Computed values

orthorhombic Nb₂B₃ (Cmcm, orthorhombic) by DFT (r2SCAN) -> rms displacement of Nb along the a axis at 298 K 0.048 angstrom, rms displacement u_rms of Nb along [010] at T = 298 K 0.044 angstrom, rms displacement of Nb along c at 298 K 0.044 angstrom, rms displacement of B along the a axis at 298 K 0.062 angstrom, rms displacement u_rms of B along [010] at T = 298 K 0.059 angstrom, rms displacement of B along c at 298 K 0.057 angstrom
CdAs2O6 (P-31m) by DFT (r2SCAN) -> rms displacement of Cd along c at 298 K 0.069 angstrom, square root of the mean-square displacement (MSD) of Cd along an axis normal to c at 298 K 0.082 angstrom, rms displacement of As along c at 298 K 0.067 angstrom, square root of the mean-square displacement (MSD) of As along an axis normal to c at 298 K 0.055 angstrom, rms displacement of O along c at 298 K 0.077 angstrom, square root of the mean-square displacement (MSD) of O along an axis normal to c at 298 K 0.071 angstrom
Y2Si2O7 (Pnma) by DFT (r2SCAN) -> rms displacement of Y along the a axis at 298 K 0.066 angstrom, rms displacement u_rms of Y along [010] at T = 298 K 0.063 angstrom, rms displacement of Y along c at 298 K 0.072 angstrom, rms displacement of Si along the a axis at 298 K 0.064 angstrom, rms displacement u_rms of Si along [010] at T = 298 K 0.065 angstrom, rms displacement of Si along c at 298 K 0.061 angstrom
TbCuB5O10 (Ibam) by DFT (r2SCAN) -> rms displacement of Tb along the a axis at 298 K 0.079 angstrom, rms displacement u_rms of Tb along [010] at T = 298 K 0.069 angstrom, rms displacement of Tb along c at 298 K 0.054 angstrom, rms displacement of Cu along the a axis at 298 K 0.103 angstrom, rms displacement u_rms of Cu along [010] at T = 298 K 0.065 angstrom, rms displacement of Cu along c at 298 K 0.061 angstrom
tetragonal TiHf₂O₆ (P4₂/mnm, tetragonal) by DFT (r2SCAN) -> rms displacement of Hf along c at 298 K 0.055 angstrom, square root of the mean-square displacement (MSD) of Hf along an axis normal to c at 298 K 0.069 angstrom, rms displacement of Ti along c at 298 K 0.060 angstrom, square root of the mean-square displacement (MSD) of Ti along an axis normal to c at 298 K 0.075 angstrom, rms displacement of O along c at 298 K 0.067 angstrom, square root of the mean-square displacement (MSD) of O along an axis normal to c at 298 K 0.077 angstrom
tetragonal YTe₂ (P4/nmm, tetragonal) by r2SCAN+rVV10 -> rms displacement of Y along c at 298 K 0.098 angstrom, square root of the mean-square displacement (MSD) of Y along an axis normal to c at 298 K 0.121 angstrom, rms displacement of Te along c at 298 K 0.093 angstrom, square root of the mean-square displacement (MSD) of Te along an axis normal to c at 298 K 0.132 angstrom
orthorhombic VCu₃Te₂Se₂ (Cmm2, orthorhombic) by DFT (r2SCAN) -> rms displacement of Te along the a axis at 298 K 0.096 angstrom, rms displacement u_rms of Te along [010] at T = 298 K 0.108 angstrom, rms displacement of Te along c at 298 K 0.105 angstrom, rms displacement of Se along the a axis at 298 K 0.105 angstrom, rms displacement u_rms of Se along [010] at T = 298 K 0.099 angstrom, rms displacement of Se along c at 298 K 0.103 angstrom
Sc2TiO5 (Pnma) by DFT (r2SCAN) -> rms displacement of Sc along the a axis at 298 K 0.078 angstrom, rms displacement u_rms of Sc along [010] at T = 298 K 0.079 angstrom, rms displacement of Sc along c at 298 K 0.103 angstrom, rms displacement of Ti along the a axis at 298 K 0.071 angstrom, rms displacement u_rms of Ti along [010] at T = 298 K 0.053 angstrom, rms displacement of Ti along c at 298 K 0.079 angstrom
Ga2GeTe (I-42d) by r2SCAN+rVV10 -> rms displacement of Ga along c at 298 K 0.109 angstrom, square root of the mean-square displacement (MSD) of Ga along an axis normal to c at 298 K 0.110 angstrom, rms displacement of Ge along c at 298 K 0.099 angstrom, square root of the mean-square displacement (MSD) of Ge along an axis normal to c at 298 K 0.102 angstrom, rms displacement of Te along c at 298 K 0.098 angstrom, square root of the mean-square displacement (MSD) of Te along an axis normal to c at 298 K 0.097 angstrom
hexagonal AlK₃Cs₆Sb₄ (P6₃/mmc, hexagonal) by r2SCAN+rVV10 -> rms displacement of Sb along c at 298 K 0.158 angstrom, square root of the mean-square displacement (MSD) of Sb along an axis normal to c at 298 K 0.136 angstrom
orthorhombic WCrO₄ (Cmmm, orthorhombic) by r2SCAN+U -> rms displacement of O along the a axis at 298 K 0.069 angstrom, rms displacement u_rms of O along [010] at T = 298 K 0.069 angstrom, rms displacement of O along c at 298 K 0.062 angstrom
orthorhombic MnHfSi (Pnma, orthorhombic) by DFT (r2SCAN) -> rms displacement of Hf along the a axis at 298 K 0.057 angstrom, rms displacement u_rms of Hf along [010] at T = 298 K 0.060 angstrom, rms displacement of Hf along c at 298 K 0.058 angstrom, rms displacement of Mn along the a axis at 298 K 0.065 angstrom, rms displacement u_rms of Mn along [010] at T = 298 K 0.067 angstrom, rms displacement of Mn along c at 298 K 0.060 angstrom
CuGaS2 (Pmn21) by DFT (r2SCAN) -> rms displacement of Cu along the a axis at 298 K 0.119 angstrom, rms displacement u_rms of Cu along [010] at T = 298 K 0.130 angstrom, rms displacement of Cu along c at 298 K 0.127 angstrom, rms displacement of Ga along the a axis at 298 K 0.098 angstrom, rms displacement u_rms of Ga along [010] at T = 298 K 0.093 angstrom, rms displacement of Ga along c at 298 K 0.095 angstrom
SrMg2O3 (Immm) by DFT (r2SCAN) -> rms displacement of O along the a axis at 298 K 0.084 angstrom, rms displacement u_rms of O along [010] at T = 298 K 0.071 angstrom, rms displacement of O along c at 298 K 0.076 angstrom
tetragonal Co₂Na₅S₄Br (I4mm, tetragonal) by DFT (r2SCAN) -> rms displacement of Br along c at 298 K 0.139 angstrom, square root of the mean-square displacement (MSD) of Br along an axis normal to c at 298 K 0.167 angstrom
tetragonal Ti₂SrBaN₄ (P4mm, tetragonal) by DFT (r2SCAN) -> rms displacement of Ba along c at 298 K 0.081 angstrom, square root of the mean-square displacement (MSD) of Ba along an axis normal to c at 298 K 0.080 angstrom, rms displacement of Sr along c at 298 K 0.094 angstrom, square root of the mean-square displacement (MSD) of Sr along an axis normal to c at 298 K 0.090 angstrom, rms displacement of Ti along c at 298 K 0.063 angstrom, square root of the mean-square displacement (MSD) of Ti along an axis normal to c at 298 K 0.061 angstrom